Calculations on a single interstitial Sb atom in a-SiBCN:H with 8% H (charge +1, Fermi level at mid-gap, mean over cells' lowest sites) with PBEsol on r²SCAN geometries (remark: not checked against measurements; the glass is a bond-switching model; the guest binds to a flaw of the glass in some cells; the glass settled further in some cells; charge or spin leaves the guest in some cells; this method may prefer other sites) yield a solution energy relative to bulk Sb of 1.89 eV and a solution energy with a gas-phase Sb atom as reference of -1.21 eV.

With r2SCAN, we obtain for an interstitial S atom in intermetallic Ni2Al3 in P-3m1 (most stable site, S takes a site of Ni and pushes that atom out, S next to 7 Al, host Ni displaced off the lattice sites, S taken from S2 gas) (remark: not checked against measurements; the lowest interstitial has a host atom off its site, which may take a high barrier to reach; in the undisturbed crystal it would dissolve less, bind to vacancies more strongly and perhaps move faster) a dissolution energy neglecting zero-point vibrations of 0.74 eV and a dissolution energy including zero-point vibrational energy of 0.76 eV.

With r²SCAN+rVV10 on r²SCAN geometries, we obtain for an additional Au atom in organosilicate glass (SiCOH) with a 25% fraction of CH2 bridging groups (charge 0, mean over cells' lowest sites) (remark: not checked against measurements; the glass is a bond-switching model) a solution energy relative to bulk Au of 3.01 eV and a solution energy with a gas-phase Au atom as reference of -0.81 eV.

Calculations on Cl trapped at a vacancy of N in tungsten nitride WN in Pm-3m (Cl next to 4 W and 8 N, including the vacancy's formation, Cl taken from HCl with release of H2, removed N referred to the pure element) with RPBE on rescaled r²SCAN geometries (remark: not checked against measurements) yield a dissolution energy neglecting zero-point vibrations of 3.79 eV and an energy of dissolution (r2SCAN ZPVE included) of 3.81 eV.

With HSE06 on r²SCAN geometries, we obtain for a-SiO2 with one OH per six Si and one extra Co atom (charge 0, mean over cells' lowest sites) (remark: not checked against measurements; the glass is a bond-switching model) a solution energy with a gas-phase Co atom as reference of -1.91 eV.

Calculations on S trapped at a vacancy of Ta in tantalum carbide TaC in Fm-3m (S next to 5 Ta and 6 C, host C displaced off the lattice sites, including the vacancy's formation, S taken from S2 gas, removed Ta referred to the pure element) with RPBE on rescaled r²SCAN geometries (remark: not checked against measurements) yield a dissolution energy neglecting zero-point vibrations of 5.61 eV and an energy of dissolution (r2SCAN ZPVE included) of 5.66 eV.

Calculations on a Ca-on-Mo substitution in molybdenum silicide Mo3Si in Pm-3n with RPBE on r²SCAN geometries (remark: not checked against measurements) yield a dissolution energy of Ca with elemental bulk Ca and Mo as reference states of 2.93 eV.

With RPBE on r²SCAN geometries, we obtain for an Ir-on-W substitution in tungsten silicide WSi2 in I4/mmm (rich limits set by the pure elements or spontaneous vacancies, ignoring other compounds) (remark: not checked against measurements; may not be converged with the cell's size) a defect formation energy of dissolved Ir, W-rich chemical potentials, bulk Ir reference of 1.12 eV and a defect formation energy of dissolved Ir, Si-rich chemical potentials, bulk Ir reference of 0.21 eV.

Calculations on an Ag-on-Si substitution in nickel silicide Ni2Si in Pnma (rich limits set by the pure elements or spontaneous vacancies, ignoring other compounds) with r2SCAN (remark: not checked against measurements) yield a defect formation energy of dissolved Ag, Ni-rich chemical potentials, bulk Ag reference of 0.98 eV and a defect formation energy of dissolved Ag, Si-rich chemical potentials, bulk Ag reference of 2.56 eV.

Calculations on a substitutional Ir dopant in W in Im-3m with PBEsol on r²SCAN geometries (remark: not checked against measurements) yield a solution energy of Ir relative to bulk Ir of 0.80 eV.

With PBEsol on r²SCAN geometries, we obtain for an interstitial Ti solute atom in hydrogenated amorphous silicon carbonitride SiCN:H (21% H) (charge +3, Fermi level at mid-gap, mean over cells' lowest sites) (remark: not checked against measurements; the glass is a bond-switching model; the guest binds to a flaw of the glass in some cells; the glass settled further in some cells) a solution energy relative to bulk Ti of 1.39 eV and a solution energy with a gas-phase Ti atom as reference of -4.43 eV.

Calculations on a Nb-on-Al substitution in intermetallic CuAl2 in I4/mcm with RPBE on r²SCAN geometries (remark: not checked against measurements) yield a dissolution energy of Nb with elemental bulk Nb and Al as reference states of 0.25 eV.

Calculations on a substitutional Fe dopant in Ta in P42/mnm (the lowest of the inequivalent sites) with optB86b-vdW on r²SCAN geometries (remark: not checked against measurements) yield a solution energy of Fe relative to bulk Fe of -0.19 eV.

Calculations on Ru_i in amorphous CaMgSi2O6 (charge +4, Fermi level at mid-gap, mean over cells' lowest sites) with r2SCAN (remark: not checked against measurements; a learned potential made the glass) yield a solution energy relative to bulk Ru of 6.13 eV and a solution energy with a gas-phase Ru atom as reference of -0.15 eV.

With DD-PBE0 on r²SCAN geometries, we obtain for an interstitial In solute atom in hydrogenated amorphous silicon carbonitride SiCN:H (21% H) (charge +3, Fermi level at mid-gap, mean over cells' lowest sites) (remark: not checked against measurements; the glass is a bond-switching model; the guest binds to a flaw of the glass in some cells; the glass settled further in some cells) a solution energy with a gas-phase In atom as reference of 1.43 eV.

With HSE06 on r²SCAN geometries, we obtain for Co_i in amorphous Ta2O5 (charge +2, Fermi level at mid-gap, mean over cells' lowest sites) (remark: not checked against measurements; a learned potential made the glass) a solution energy with a gas-phase Co atom as reference of -5.43 eV.

With r²SCAN+rVV10 on r²SCAN geometries, we obtain for Ni_i in amorphous MgAl2O4 (charge 0, mean over cells' lowest sites) (remark: not checked against measurements; a learned potential made the glass) a solution energy relative to bulk Ni of 2.37 eV and a solution energy with a gas-phase Ni atom as reference of -2.47 eV.

With r²SCAN+rVV10 on rescaled r²SCAN geometries, we obtain for S trapped at a vacancy of Ti in titanium aluminum nitride TiAlN2 in I41/amd (S next to 2 N, one Al atom moved from its own site to a site of Ti, including the vacancy's formation, S taken from S2 gas, removed Ti referred to the pure element) (remark: not checked against measurements) a dissolution energy neglecting zero-point vibrations of 6.36 eV and an energy of dissolution (r2SCAN ZPVE included) of 6.41 eV.

With optB86b-vdW on r²SCAN geometries, we obtain for a Sb-on-Mo substitution in molybdenum nitride Mo2N in I41/amd (remark: not checked against measurements; the host's order may not be its lowest; the perfect host can distort, which makes this less sure) a dissolution energy of Sb with elemental bulk Sb and Mo as reference states of 2.78 eV.

Calculations on an Ir-on-Si substitution in titanium silicide TiSi2 in Fddd (rich limits set by the pure elements or spontaneous vacancies, ignoring other compounds) with PBEsol on r²SCAN geometries (remark: not checked against measurements) yield a defect formation energy of dissolved Ir, Ti-rich chemical potentials, bulk Ir reference of 0.16 eV and a defect formation energy of dissolved Ir, Si-rich chemical potentials, bulk Ir reference of 1.16 eV.

Calculations on a Re-on-Al substitution in intermetallic Mo3Al in Pm-3n (rich limits set by the pure elements or spontaneous vacancies, ignoring other compounds) with PBEsol on r²SCAN geometries (remark: not checked against measurements) yield a defect formation energy of dissolved Re, Mo-rich chemical potentials, bulk Re reference of 0.62 eV and a defect formation energy of dissolved Re, Al-rich chemical potentials, bulk Re reference of 1.58 eV.

With optB86b-vdW on r²SCAN geometries, we obtain for Zn on Ti's site in TiB2 in P6/mmm (remark: not checked against measurements; may not be converged with the cell's size) a dissolution energy of Zn with elemental bulk Zn and Ti as reference states of 4.99 eV.

Calculations on an extra Sb atom in phosphosilicate glass with one P to eight Si (charge +2, Fermi level at mid-gap, mean over cells' lowest sites) with DD-PBE0 on r²SCAN geometries (remark: not checked against measurements; the glass is a bond-switching model) yield a solution energy with a gas-phase Sb atom as reference of 0.46 eV.

With r2SCAN, we obtain for P_i in amorphous W50Si20N30 (relaxed from the largest voids, mean over sites) (remark: not checked against measurements; a learned potential made the glass) a solution energy relative to bulk P of 0.14 eV.

Calculations on Ta on Si's site in ZrSi2 in Cmcm (the lowest of the inequivalent sites) with RPBE on r²SCAN geometries (remark: not checked against measurements) yield a dissolution energy of Ta with elemental bulk Ta and Si as reference states of 1.61 eV.

With RPBE on r²SCAN geometries, we obtain for a K-on-Ti substitution in intermetallic RuTi in Pm-3m (rich limits set by the pure elements or spontaneous vacancies, ignoring other compounds) (remark: not checked against measurements; may not be converged with the cell's size) a defect formation energy of dissolved K, Ru-rich chemical potentials, bulk K reference of 5.23 eV and a defect formation energy of dissolved K, Ti-rich chemical potentials, bulk K reference of 6.71 eV.

Calculations on Cl trapped at a vacancy of N in NbN in P-6m2 (Cl next to 6 Nb and 8 N, including the vacancy's formation, Cl taken from Cl2 gas, removed N referred to the pure element) with r2SCAN (remark: not checked against measurements) yield a dissolution energy neglecting zero-point vibrations of 4.40 eV and a dissolution energy including zero-point vibrational energy of 4.46 eV.

Calculations on Rh_i in amorphous GeSe (charge +3, Fermi level at mid-gap, mean over cells' lowest sites) with r2SCAN (remark: not checked against measurements; a learned potential made the glass) yield a solution energy relative to bulk Rh of -0.13 eV and a solution energy with a gas-phase Rh atom as reference of -5.53 eV.

Calculations on a Si-on-Ir substitution in intermetallic IrAl in Pm-3m with RPBE on r²SCAN geometries (remark: not checked against measurements) yield a dissolution energy of Si with elemental bulk Si and Ir as reference states of 2.98 eV.

With optB86b-vdW on r²SCAN geometries, we obtain for Ca on Nb's site in Nb4N3 in I4/mmm (the lowest of the inequivalent sites, rich limits set by the pure elements or spontaneous vacancies, ignoring other compounds) (remark: not checked against measurements) a defect formation energy of dissolved Ca, Nb-rich chemical potentials, bulk Ca reference of 0.31 eV and a defect formation energy of dissolved Ca, N-rich chemical potentials, bulk Ca reference of -1.70 eV.

Calculations on a Si-on-Ta substitution in tantalum nitride Ta5N6 in P63/mcm (the lowest of the inequivalent sites) with RPBE on r²SCAN geometries (remark: not checked against measurements) yield a dissolution energy of Si with elemental bulk Si and Ta as reference states of 1.86 eV.

With r2SCAN, we obtain for an interstitial Pt atom in molybdenum carbide Mo2C in Pbcn (remark: not checked against measurements; a lower, disordered structure isn't counted) a solution energy of Pt relative to bulk Pt of 5.41 eV.